DFT results

Σ3 (33-1)/(1 1 13)[1-10] asymmetric tilt boundary in a diamond-cubic Si bicrystal / HSE (remark: not checked against measurements) / EGB: 0.872 J/m^2
dissociation of adsorbed MoCl into adsorbed Mo and Cl on Mo(110) with 23.2 preadsorbed B atoms per nm², A = 1.12 nm² / r²SCAN+rVV10//rev-vdW-DF2 (remark: this method puts whole depositions too far uphill) / ΔE_rxn (species adsorbed separately): 1.52 eV
perovskite-phase CaTiO3 with Hf occupying 5 of the Ti sites in 8 formula units, 1 SQS cell, unstressed, sp. gr. P1, apc ≤ bpc ≤ cpc, monodomain, 0 K, const. strain / GGA-PBEsol (remark: not checked against measurements; the cell is polar, so this may be a frozen ferroelectric's response; r2SCAN+rVV10 overestimates undoped CaTiO3's permittivity) / b-axis relative permittivity between −1 and +1 MV/cm: 45.5 / induced polarisation along the b axis at 1 MV/cm, in the stiffer sense: 3.87 μC/cm2 / stored energy density ∫E dP from 0 to 1 MV/cm along b, on the stiffer side of the P–E curve: 1.92 J/cm³ / b-axis polarisation at 1 MV/cm relative to zero field (softer sense): 4.02 μC/cm2 / Wst (1 MV/cm, E ∥ b, softer sense): 2.03 J/cm³
skutterudite nickel triphosphide, r2SCAN lattice parameters and atomic positions / r²SCAN + Boltzmann transport with a constant mean free path (remark: this method missed its lab check; the bands' parts of the mean Hall coefficient nearly cancel, so unequal scattering could change even its sign) / 1/(e·abs(mean RH)) at 295 K: 3.40 ×10²² cm⁻³ / Hall mobility at 295 K divided by the mean free path in nm: 0.867 cm²/Vs
α-quartz silicon dioxide [P3221, no. 154], defect pair of substitutional phosphorus on the silicon site and substitutional zirconium on the silicon site (P_Si–Zr_Si), charge +1, C1 symmetry, atom: the defect's P, with 4 O as neighbours / r²SCAN / largest eigenvalue of the on-site force-constant matrix (all other atoms held fixed): 71.8 eV/Å² / self-force constant along the middle principal axis with the rest of the lattice frozen: 64.2 eV/Å² / on-site IFC (softest axis, other atoms fixed): 62.4 eV/Å²
zinc blende AlN with Gd on 16.7% of the cation sites, stress-free, one quasi-random Al40Gd8N48 cell / LDA (remark: not checked against measurements) / a-axis length: 4.488 Å
As dangling bond backed by one As atom, one Ga atom and one In atom near the Al2O3 interface with the As-terminated (001) face of In0.5Ga0.5As, 1.4 Å into the In0.5Ga0.5As from interface 2, the lower As-terminated (001) face of In0.5Ga0.5As against Al2O3, total charge 0, reaction: among the atoms of As• + H2O, a step that breaks O-H and forms As-H / r²SCAN+rVV10 (remark: one path at one site in one model; not checked against measurements) / energy of the final state with respect to the neutral dangling bond plus free H2O: -1.25 eV
the aqueous equilibrium [Ir(NH3)3(H2O)3]³⁺ + NH3 ⇌ [Ir(NH3)4(H2O)2]³⁺ + H2O / PBE0-D3(BJ)/SMD//B3LYP-D4 with 12 explicit outer waters (remark: the same calculation in ωB97M-V/SMD missed its lab check; the method's mean absolute error on like measurements is 2.2 log units) / binding constant expressed as log10 K at 25 °C: 9.2